According to B3LYP-D4/C-PCM with 12 explicit outer waters, the uncharged aqueous species [Pd(CH<sub>2</sub>N<sub>5</sub>)(CH<sub>3</sub>N<sub>5</sub>)(OH)(H<sub>2</sub>O)] (square planar, singlet, ligand bound by 2 ring N, protonated at ring N; ligand, in any protonation state: 5-aminotetrazolate) has a d<sub>av</sub>(Pd–N_ring) of 2.034 Å, a mean bond length ⟨Pd–OH⟩ of 1.996 Å, a d<sub>avg</sub>(Pd–OH₂) of 2.088 Å, a number of hydrogen bonds donated to outer-sphere water molecules of 4 and a number of H-bonds accepted from outer-shell waters of 4.
At the r²SCAN+rVV10 level, the reaction Si-O + H2 → Si-H + H-O of one molecule with one Si-O bond in low-density amorphous SiO<sub>2</sub> (product of attack on a representative 1.61 Å Si–O bond, attacked Si initially coordinated by 4 O, leaving O by 2 Si at 146° to that bond) (remark: the glass is a bond-switching model; the attacked bond doesn't fully break) shows a d(Si–O) between the attacked and leaving atoms of 2.10 Å, a Si–H attack distance (target atom to the attacking atom of the molecule) of 1.48 Å, a distance d(H–H) between the molecule's attacking atom and the atom being transferred of 3.11 Å and a r(leaving O···transferred H) of 0.97 Å.
According to transition-state theory with Eckart tunneling on ωB97M-V//ωB97X-D3(BJ), the gas-phase ligand-exchange reaction NbH<sub>2</sub>F<sub>3</sub> + SiH<sub>4</sub> → NbH<sub>3</sub>F<sub>2</sub> + SiH<sub>3</sub>F (remark: not checked against measurements) has a log10 of the high-pressure-limit rate constant (cm³ molecule⁻¹ s⁻¹) at 100 °C of -18.7, a log10 of the high-pressure-limit rate constant (cm³ molecule⁻¹ s⁻¹) at 200 °C of -17.6, a log10 of the high-pressure-limit rate constant (cm³ molecule⁻¹ s⁻¹) at 300 °C of -16.8 and a log10 of the high-pressure-limit rate constant (cm³ molecule⁻¹ s⁻¹) at 400 °C of -16.2.
At the HSE06//r²SCAN+rVV10 level, the fluorinated rutile GeO<sub>2</sub>(110) surface (5.6 terminal and 5.6 bridging F per nm²) after adsorption of 0.9 HF per nm² (cell area 1.07 nm²) (remark: sensitive to the slab's thickness) shows an E<sub>VBM</sub> − E<sub>vac</sub> for the upper half of the slab of -10.96 eV and a LUMO level of the upper half of the slab relative to vacuum of -6.89 eV.
At the rev-vdW-DF2 level, an ordered monolayer of the thiol C11H22S (R-SH → RS* + H*, R = undec-10-enyl, H* on a surface anion) on bare rutile TiO<sub>2</sub>(110) (grafting density 3.49 molecules/nm², 2 per simulation cell) (remark: this kind of calculation missed its lab check; sensitive to the slab's thickness; such tilts were far too large; protons moved, so the layer isn't quite the equation's product) shows an average tail tilt angle from the surface normal of 49 °.
According to hybrid DFT (HSE06), P vacancy near the interface of coherently strained In<sub>0.5</sub>Ga<sub>0.5</sub>P on GaAs(001) (in the In<sub>0.5</sub>Ga<sub>0.5</sub>P, 0.7 Å away from interface 1, site bonded to 3 gallium and 1 indium atoms) (remark: one site in one model; this method missed its lab check) has a 69Ga isotropic hyperfine interaction at the main spin-bearing atom, charge state -2 of 1477.6 MHz.
At the DFT (r2SCAN) level, the point defect Au<sub>Ga</sub> in zinc-blende GaAs (charge q = 0, 2S = 2) (remark: rough, as its electronic state depends on the k-points; sensitive to a small gap between the defect's levels) shows an on-site IFC of Au (softest axis) of 5.6 eV/Å², an intermediate principal on-site spring constant k<sub>mid</sub> of gold of 5.6 eV/Å² and a maximum principal value of the onsite force-constant tensor Φ<sub>ii</sub> of the gold atom of 8.1 eV/Å².
At the r²SCAN+rVV10 level, Mn_5 on Ru(0001) with 1 ML of H in fcc hollows (unreacted on the surface) (remark: this method missed its lab check; a larger cell may hold a lower, longer shape; rests on an intact structure that is metastable against reacting with the surface) shows an E(heaped or upright) − E(flat-lying) of 0.63 eV.
At the RPBE on rescaled rev-vdW-DF2 geometries level, subsurface interstitial S under the Mo(100) surface (1.3 S atoms/nm², most stable site 2.15 to 4.3 Å deep) (remark: the same calculation in rev-vdW-DF2 missed its lab check on pure metals) shows a reaction energy for H<sub>2</sub>S(g) → S(absorbed) + H<sub>2</sub>(g) (negative if exothermic) of 3.76 eV and an energy with respect to surface-adsorbed S of 6.64 eV.
At the r²SCAN+rVV10 level, the reaction O-H* + Ti(NMe2)4 → O-Ti(NMe2)3* + HNMe2 (first ligand exchange) on hydroxylated ZrO<sub>2</sub>(-111) (monoclinic) with 2.3 terminal OH, 2.3 bridging OH and 2.3 H<sub>2</sub>O per square nanometre (surface supercell of 1.33 nm²) shows a Ti–O distance for the bond formed in the reaction, in the product of 1.92 Å.
At the RPBE ΔSCF on r²SCAN+rVV10 geometries level, a Cl atom (in AlCl2; bonded to Al) of the adsorbed product of the step AlCl3 → AlCl2* + Cl* on pristine copper (111) substrate (adsorbed at an areal density of 1.14/nm²) (remark: its lab check passed, but had no case like this; the product may have lower forms) shows a Cl 2p3/2 core-level binding energy relative to E<sub>F</sub> (calibrated against one experimental peak) of 198.67 eV.
According to r²SCAN+rVV10, monoclinic (P21/c) HfO2 with Si on 6.25% of the cation sites and Ti on 6.25% of the cation sites (stress-free, one quasi-random Hf28Si2Ti2O64 cell) (remark: a more distorted form of the stress-free monoclinic phase is lower) has an orientationally averaged static dielectric constant, clamped cell of 19.2, a minimum principal value of the static relative permittivity tensor at fixed strain of 15.5, a second-largest principal static permittivity at constant strain of 19.7 and a largest eigenvalue of the static dielectric tensor at fixed strain of 22.5.
According to harmonic transition-state theory on RPBE//rev-vdW-DF2, the elementary step AlI<sub>2</sub>* + * → AlI* + I* on NiAl(100) with Al termination (remark: an adsorbate has partly split) has a decadic logarithm of the forward rate coefficient in s⁻¹ at 200 °C of 12.9, a decadic logarithm of the forward rate coefficient in s⁻¹ at 300 °C of 12.7 and a decadic logarithm of the forward rate coefficient in s⁻¹ at 400 °C of 12.6.
According to RPBE//rev-vdW-DF2, dissociation of adsorbed cyclo[C(CH<sub>3</sub>)(SiI<sub>3</sub>)CHCHCHCH] into adsorbed MeCp and adsorbed SiI<sub>3</sub> on Si-terminated ZrSi<sub>2</sub>(021), with axes c < a < b (remark: the reactant is unbound in this method, so this means little) has an energy barrier for the surface reaction from the adsorbed initial state of 0.95 eV.
At the hybrid DFT (HSE06) level, missing O atom with 2 H atoms added, near the boundary of amorphous La<sub>2</sub>O<sub>3</sub> on amorphous HfO<sub>2</sub> (0.5 Å into the a-HfO<sub>2</sub> from interface 1) (remark: one site in one model; includes a wider rearrangement of the stack; this method missed its lab check) shows a (+2/0) charge transition level above the a-La<sub>2</sub>O<sub>3</sub> VBM of 3.09 eV.
At the RPBE on r²SCAN geometries level, interstitial Mn (Mn<sub>i</sub>) diffusion in tetragonal Ta (space group P4<sub>2</sub>/mnm) (remark: not checked against measurements; activation energies built on it missed their lab check) shows an E<sub>m</sub> along [001] of 1.28 eV and a migration barrier in all three dimensions of 1.32 eV.
According to DD-r²SCAN, the Si<sub>Ga</sub>-Si<sub>Ga</sub> associate in zinc-blende GaP (space group F-43m) (energetically preferred configuration in each charge state) (remark: the pair may not be bound; not checked against measurements) has a relaxation volume of the defect with charge +2, electron chemical potential at the VBM of -4.7 Å^3, a relaxation volume for q = +2, E<sub>F</sub> at the CBM of -10.4 Å^3, a minimum dE_f/dε over defect orientations for biaxial tensile strain in the (001) plane, q = +2, E<sub>F</sub> at the VBM of 28 meV/%, a largest (most positive) strain derivative of the formation energy among defect orientations, (001) biaxial tension, charge state +2, Fermi level at the valence band maximum of 35 meV/%, a minimum ∂E<sub>form</sub>/∂ε over orientations, uniaxial tension along [110] with lateral relaxation, charge state +2, Fermi level at E<sub>v</sub> of 14 meV/% and a maximum strain derivative of the defect formation energy over orientations, uniaxial tension along [110], charge state +2, Fermi level at the VBM of 18 meV/%.
According to r²SCAN+rVV10 on rescaled PBEsol geometries, the surface step with line direction [010] on the (100) plane of cubic Ni (space group Fm-3m) (no reconstruction, monolayer-high, from the (301) vicinal surface with 5.2 Å wide terraces) (remark: this method missed its lab check) has a ledge formation energy per edge repeat unit of 379 meV and a step line energy of 109.1 meV/Å.
At the hybrid DFT (HSE06) level, F on O's site next to Ti on Hf's site in HfO2 (space group Pca21) (charge +2, spin 1/2, on the O site with 3 Hf at a mean 2.10 Å, about C1 symmetry, nucleus: O with 3 Hf at 2.05 to 2.17 Å, 2.78 Å from the atom with the most spin) (remark: the electron may be partly the host's own) shows an isotropic ¹⁷O HFCC of -4.11 MHz, a ¹⁷O anisotropic hfi parameter (A∥ − a)/2 of -4.50 MHz, an e²qQ/h for ¹⁷O of 1.12 MHz, a nuclear quadrupole coupling asymmetry η of 0.65, an atomic spin population (Voronoi partitioning) of 0.024 electrons and an integrated s spin density inside the atomic PAW sphere of 0.001 electrons.
At the B3LYP-D4/C-PCM level, the second transition state in the aqueous cleavage of the Si-H bond of Si(SiH3)F2-H (a cluster model of silicon) by F⁻ with NH4⁺ (3 further explicit waters, etchant at 1 mol/L, its parts already together, associative path; at this point: Si-H breaks and 3 H transfers) shows a Si–H distance to the leaving group of 1.643 Å and an imaginary frequency magnitude of 616 cm-1.
At the r²SCAN ΔSCF on r²SCAN+rVV10 geometries level, a C atom (bonded to H, C and N; C-C 1.36 Å, C-N 1.38 Å) of intact adsorbed pyrrole on bare Ge(100), with buckled dimers (p(2×2)) (coverage 0.78 per nm²) (remark: less sure, as electrons probably drifted into a level that the hole pulls down) shows a C 1s core-level binding energy (CLBE, from the surface's pre-adsorption vacuum level, aligned to one measured peak) of 290.39 eV.
According to DFT (r2SCAN), a Ga atom (neighbours O at 1.90, 1.98, 2.04 and 2.04 Å; H at 1.57 Å; nearest metal Ga at 3.12 Å; 1.57 Å from the defect) at an O vacancy holding two H (charge 0; as two H on metals; the missing O was bonded to 1 In and 2 Ga; nearest metals Ga at 2.0 Å, Ga at 2.2 Å, In at 2.3 Å, Ga at 2.8 Å and Ga at 3.5 Å) in indium gallium oxide (amorphous, 1 In per 2 Ga) (remark: such values missed their lab check; a learned potential made the glass) has a quadrupole interaction constant C_Q of the ⁷¹Ga nucleus of -20.9 MHz and an asymmetry parameter of the nuclear quadrupole interaction of 0.39.
According to one-shot HSE06 on r²SCAN+rVV10 orbitals and geometries, a slab model of the tetragonal ZrO<sub>2</sub> (101) surface (P42/nmc, free-standing, 6 cation layers) (indexed on a 3.6 × 3.6 × 5.2 Å cell, with 2 H2O taken up on each face, doped with 1 Sr for Zr and 1 O vacancy per 45 Å² cell, dopants in the outermost cation layer) (remark: not checked against measurements; sensitive to the arrangement of H; the k-mesh can miss a band edge) has an IE (dopant-side face) of 6.53 eV, an ionization energy I of the face farther from the dopants of 7.67 eV, an electron affinity χ on the dopant side of 0.67 eV, an electron affinity (EA) at the face farther from the dopants of 1.81 eV and a theoretical bandgap energy (counting any surface states) of 5.9 eV.
According to G0W0@ωB97X-D3(BJ)//ωB97X-D3(BJ), gaseous GaCl2(OSiH3) (name: dichloro(siloxo)gallium) (remark: not checked against measurements) has a binding energy of the occupied level numbered 14 from the HOMO, degenerate sets counted once of 28.2 eV, a binding energy of the occupied level numbered 15 from the HOMO, degenerate sets counted once of 28.3 eV and a binding energy of the occupied level numbered 16 from the HOMO, degenerate sets counted once of 30.8 eV.